[HSEsol] (100)-oriented Ti2Ge surface (P4/nmm), 11.0 Å film (remark: doubtful: it includes the strain energy of another functional's geometry): surface energy = 2.40 J/m²
[hybrid DFT (HSE06)] (11-20)-oriented SrPd2In surface (P63/mmc), 9.2 Å film: work function = 3.47 eV
[DFT (r2SCAN)] (100)-oriented RuNiGeSi surface (P21), 4.6 Å film: mean distance to the nearest neighbour = 2.332 Å, distance between the film's outermost nuclei = 3.631 Å, shortest distance between two atoms = 2.304 Å
[DFT-PBEsol] Fe5CoNi4 (P4/mmm): density of states within about 0.4 eV of the Fermi level = 0.991 states/eV per atom, spin polarisation near the Fermi level = -19.12 %, largest spin moment on one atom = 2.587 μB
[DFT (LDA)] GaAlSeS (P3m1): elastic constant C13 = 13.01 GPa, elastic constant C33 = 30.14 GPa, elastic constant C44 = 8.51 GPa, Poisson's ratio (Hill average) = 0.259
[DFT (r2SCAN)] Cu8Sb, (110) film, about 11 Å thick: calculated band gap = 0.00 eV
[PET-MAD-S 1.6 (machine-learned potential)] Pb4SnS3Se2 (Imm2), Sn(S)^0 (site 3 of 3), 30-atom cell, from the pure elements: defect formation energy = 2.71 eV
[DFT-PBEsol] Sr2PdZn3Ga4 (C222), Ge(Ga) (site 2 of 3), 1 in 12: lattice constant a = 6.175 Å, lattice constant b = 6.148 Å, lattice constant c = 10.39 Å, mean distance from the doped site to its 4 nearest neighbours = 2.586 Å, change in volume per atom = -0.135 %
[DFT-PBEsol] Sc2In3AlN6 (Cm), N(i)^0, 24-atom cell (remark: doubtful: the moment doesn't fit the electron count, so bands are partly filled on this k-mesh): net spin moment of the cell = 0.875 μB, largest spin moment on one atom = 0.204 μB
[DFT-PBEsol] Ta3W2Ru (P4/mmm): density of states within about 0.4 eV of the Fermi level = 0.544 states/eV per atom
[r²SCAN+D3(BJ)] Sn2PtS4Se2 (Cm), sheet, 1 layer (remark: doubtful): ionization potential = 6.27 eV
[optB86b-vdW] YInSe3 (R3c): calculated widest gap near the Fermi level = 1.092 eV, calculated gap between filled and empty levels = 1.092 eV
[HSE03] (100)-oriented SrRhZn surface (P4/nmm), 4.5 Å film: calculated band gap = 0.00 eV
[DFT-PBEsol] Fe5Pt4Ni7 (Pmmm), Al(Fe) (site 2 of 3), 10% Al: density of states within about 0.4 eV of the Fermi level = 0.882 states/eV per atom, spin polarisation near the Fermi level = -46.38 %, net spin moment of the cell = 37.87 μB, largest spin moment on one atom = 3.039 μB
[SG4] (101)-oriented Rb2NiBr4Cl2 surface (I4/mmm), 5.8 Å film: ionization potential = 5.81 eV
[HISS] SrGa2Al (Pnma), (001) surface, 11.4 Å film: work function = 3.49 eV
[DFT (LDA)] SnSi4 (C2/c), As substituting for Si (site 2 of 4), 1 in 24 (remark: doubtful: it includes the strain energy of another functional's geometry): substitution energy = 0.14 eV
[r²SCAN+SOC] (100)-oriented La5SiTe4 surface (I4/m), 10.0 Å film: work function = 2.70 eV
[DFT (r2SCAN)] L12 ScAl3 (Pm-3m), neutral Sc-on-Al antisite, 32-atom cell: mean outward shift of the defect site's first shell of neighbours = 0.037 Å, largest shift of a host atom = 0.077 Å
[hybrid DFT (HSE06)] (10-11)-oriented CoNi surface (R-3m), 8.5 Å film: calculated band gap = 0.00 eV
[PET-MAD-S 1.6 (machine-learned potential)] (010)-oriented BiAlTe3 surface (P21/m), 4.1 Å film: surface energy = 0.16 J/m²
[hybrid DFT (HSE06)] AgMnSe2 (P-3m1), (11-20) surface, 7.5 Å film: work function = 5.54 eV
[EAM (force field)] Ti5Co3Al2 (P4/mmm) (remark: doubtful: it relaxed to a cell whose proportions differ from the given one's by over 8%): volume = 15.5 Å³ per atom
[mBEEF] GaAl4P4As (Cm), Al(P)^0 (site 2 of 4), 30-atom cell, from the pure elements (remark: doubtful: the cell isn't fully relaxed): defect formation energy = 4.74 eV
[hybrid DFT (HSE06)] SrAuAg (Pnma), La(Sr), 1 in 8: density of states within about 0.4 eV of the Fermi level = 0.349 states/eV per atom
[MS1] hexagonal K3Bi (P63/mmc): calculated band gap = 0.35 eV
[WC] (001)-oriented BeP2 surface (C2/c), 7.5 Å film: ionization potential = 4.38 eV
[DFT (r2SCAN)] (11-20)-oriented Ru2CoNi surface (R-3m), 3.9 Å film (remark: doubtful): surface energy = 2.62 J/m²
[HISS] (11-20)-oriented In3Ga2As4Sb surface (R3m), 4.2 Å film: calculated band gap = 2.23 eV
[DFT (r2SCAN)] Be6Hg2MgZn3Te12 (Cm): volume = 27.0 Å³ per atom
[HSE12s] TaMo (P4/nmm), (100) surface, 9.6 Å film (remark: doubtful): density of states within about 0.2 eV of the Fermi level = 0.762 states/eV per atom
[hybrid DFT (HSE06)] (100)-oriented ZrTi4 surface (I4/m), 13.1 Å film: density of states within about 0.2 eV of the Fermi level = 0.859 states/eV per atom